Simulation summary

iron cobalt silicide FeCoSi4 [R-3m], at 5 GPa
functional: GGA-PBEsol
a: 3.748 Å
c-axis length: 18.34 Å
mass density: 5.069 g cm⁻³
mean NN distance: 2.293 Å
shortest Si–X distance (X in the first shell): 2.293 Å
longest Si bond length in the first coordination shell: 2.299 Å

thulium iron boride Tm2FeB4 [Ibam]
functional: GGA-PBE
E_f: 0.01 eV per atom

intermetallic NbWMo5 [Fmm2], -1.6% uniaxial strain along [001]
functional: GGA-PBEsol
longest W bond length in the first coordination shell: 2.743 Å
mean strain normal to the load axis: 0.542 %

Ge [P43212], -0.75% uniaxial strain along [110]
functional: GFN1-xTB (tight binding)
strain energy: 0.358 meV atom⁻¹
uniaxial stress (tension positive): -0.681 GPa

manganese aluminum antimonide Mn2AlSb [P21], +1.6% biaxial strain in the (100) plane, other dimensions held
functional: GGA-PBE
electronic density of states near the Fermi level (within about 0.2 eV): 0.575 states/eV per atom
spin polarisation near the Fermi level: -31.23 %
largest on-site spin moment: 2.453 Bohr magnetons
strain energy: 6.117 meV atom⁻¹
mean in-plane stress (negative in compression): 3.688 GPa

ordered In0.5Ga0.5P [P3m1], +3.6% shear strain between [1-100] and [11-20]
functional: GGA-PBE
strain energy: 3.659 meV atom⁻¹
shear stress: 1.346 GPa

indium aluminum phosphide InAl5P6 [Cm], -3% uniaxial strain along [010]
functional: GFN1-xTB (tight binding)
V/N: 22.0 Å^3/atom

TiHfS4 [P-3m1]
functional: PBE+D3(BJ)
mass density: 4.945 g cm⁻³
mean NN distance: 2.477 Å
a: 3.491 Å
c-axis length: 11.28 Å
average nearest-neighbor distance at the 6-coordinate Hf site: 2.514 Å

sodium iron tin oxide NaFeSn2O6 [C2/c], +1.6% biaxial strain in the (001) plane, other dimensions held
functional: GGA-PBEsol
remark: not the ground state
largest on-site spin moment: 3.978 Bohr magnetons
strain energy: 3.072 meV atom⁻¹
mean in-plane stress (negative in compression): 2.527 GPa

intermetallic FeCoAgPb [F-43m]
functional: PET-OMat-S (machine-learned potential)
E_f: 0.53 eV per atom

211 MAX phase Nb2AlC, at 6 GPa
functional: GGA-PBE
remark: without LO-TO splitting
maximum zone-center phonon frequency (no LO-TO splitting): 652 cm-1

iron cobalt lead silicide Fe2Co4PbSi [R-3m], +1% biaxial strain in the (0001) plane
functional: GGA-PBE
a: 4.080 Å
c-axis length: 21.31 Å
mass density: 9.446 g cm⁻³
mean NN distance: 2.375 Å
shortest Si–X distance (X in the first shell): 2.254 Å
longest Si bond length in the first coordination shell: 2.465 Å

yttrium boride YB6 [Pm-3m]
functional: r2SCAN+rVV10
V/N: 9.7 Å^3/atom

delafossite CuYO2 [R-3m], +6.75% shear strain between [0001] and [1-100]
functional: GGA-PBEsol
mean NN distance: 1.924 Å
shortest Y–X distance (X in the first shell): 2.269 Å
longest Y bond length in the first coordination shell: 2.270 Å

SnMgS2 [P4mm]
functional: rev-vdW-DF2
remark: without LO-TO splitting
maximum zone-center phonon frequency (no LO-TO splitting): 366 cm-1

titanium vanadium tungsten silicide Ti2VWSi8 [C222], -1% biaxial strain in the (001) plane
functional: GGA-PBE
theoretical bandgap: 0.00 eV

ordered CdS0.75Se0.25 [P3m1]
functional: GGA-PBE
theoretical minimum vertical band gap: 0.659 eV

NiPbC [F-43m]
functional: RPBE
electronic density of states near the Fermi level (within about 0.2 eV): 0.544 states/eV per atom
mean magnitude of the group velocity on the Fermi surface: 5.363 10⁵ m/s

Ru [I4/mmm]
functional: GGA-PBE
electronic density of states near the Fermi level (within about 0.4 eV): 1.996 states/eV per atom

ordered ScIn0.5Ga0.5O3 [P-3m1], -1% biaxial strain in the (0001) plane
functional: LDA
V/N: 11.6 Å^3/atom

intermetallic LiTaRu2 [Fm-3m]
functional: GGA-PBE
electronic density of states near the Fermi level (within about 0.2 eV): 0.842 states/eV per atom
mean magnitude of the group velocity on the Fermi surface: 3.923 10⁵ m/s
VRH shear modulus G: 67.48 GPa
isotropic Young's modulus in the Voigt–Reuss–Hill (VRH) scheme: 181.2 GPa
second-order elastic constant C11: 287.6 GPa
second-order elastic constant C12: 143.5 GPa

yttrium aluminum oxide YAlO3 [P3m1], on the lattice of YScO3
functional: r²SCAN
theoretical minimum vertical band gap: 3.107 eV

KCdSb [P4/nmm], +3% biaxial strain in the (001) plane
functional: WC
remark: doubtful
strain energy: 8.410 meV atom⁻¹

palladium nickel germanide PdNiGe2 [P21/c]
functional: SevenNet-0 (machine-learned potential)
remark: without LO-TO splitting
maximum zone-center phonon frequency (no LO-TO splitting): 226 cm-1